According to r²SCAN, Te substituting for S in zinc-blende CdS (space group F-43m) (1 in 16) has an a of 5.918 angstrom, a doped-site bond distance d_avg, averaged over the 4 nearest neighbours of 2.781 angstrom and a change in average atomic volume of 2.078 %.
According to GGA-PBEsol, an iron-for-gallium substitution (Fe_Ga) in Ti2GaC MAX phase (1 in 8) has an a of 3.032 angstrom, a c of 13.28 angstrom, a doped-site bond distance d_avg, averaged over the 12 nearest neighbours of 2.900 angstrom and a change in average atomic volume of -0.900 %.
According to GGA-PBEsol, HgAsP (space group P3m1, trigonal) has an a of 3.414 angstrom, a c of 6.856 angstrom, a crystal density of 7.356 g/cm3, a mean nearest-neighbour (NN) spacing of 2.681 angstrom and a shortest interatomic contact of 2.372 angstrom.
At the r²SCAN level, MgLa4Co (space group F-43m, cubic) shows an a of 14.18 angstrom. In the lab, it shows a = 14.284 Å (Gd4RhIn type).
At the r²SCAN level, Ti2InS (space group R-3m, rhombohedral) shows an a of 3.398 angstrom and a c of 21.33 angstrom.
According to r²SCAN, Co3Se4 (space group I41/amd, tetragonal) has an a of 6.921 angstrom and a c of 9.794 angstrom.
At the r²SCAN level, InCoF6 (space group R-3, rhombohedral) shows an a of 5.103 angstrom and a c of 13.91 angstrom.
At the r²SCAN level, Se substituting for Sb in Al3BP3Sb (space group Amm2) (1 in 4) shows an a of 3.844 angstrom, a b-axis length of 7.579 angstrom, a c of 10.89 angstrom, a doped-site bond distance d_avg, averaged over the 4 nearest neighbours of 2.480 angstrom and a change in average atomic volume of -1.076 %.
According to r²SCAN, HfZr2NbN4 (space group I-4m2, tetragonal) has an a of 4.525 angstrom and a c of 9.050 angstrom.
According to r²SCAN, a sodium-for-niobium substitution (Na_Nb) in Nb4N5 (space group I4/m, tetragonal) (25% Na) has an a of 7.377 angstrom, a c of 4.115 angstrom, a doped-site bond distance d_avg, averaged over the 6 nearest neighbours of 2.383 angstrom and a change in average atomic volume of 10.54 %.
According to r²SCAN, LiFeSiO4 (space group Pc, monoclinic) has an a of 4.966 angstrom, a b-axis length of 5.541 angstrom and a c of 7.758 angstrom.
At the r²SCAN level, In4P2AsSb (space group Pm) shows an a of 7.495 angstrom, a b-axis length of 4.326 angstrom and a c of 14.35 angstrom.
At the r²SCAN level, Hf substituting for V in B-V2O5 (space group C2/c) (25% Hf) shows an a of 12.58 angstrom, a b-axis length of 4.732 angstrom, a c of 5.462 angstrom, a doped-site bond distance d_avg, averaged over the 3 nearest neighbours of 2.041 angstrom and a change in average atomic volume of 11.34 %.
According to r²SCAN, Y3Al4Ge2 (space group P31m, trigonal) has an a of 7.105 angstrom and a c of 4.173 angstrom.
At the r²SCAN+rVV10 level, Ag2TcI6 (space group R-3, rhombohedral) shows an a of 7.257 angstrom and a c of 18.72 angstrom.
According to r²SCAN, a boron-for-nitrogen substitution (B_N) in Hf2InN (space group R-3m, rhombohedral) (1 in 7) has an a of 3.248 angstrom, a c of 22.32 angstrom, a doped-site bond distance d_avg, averaged over the 6 nearest neighbours of 2.290 angstrom and a change in average atomic volume of 1.409 %.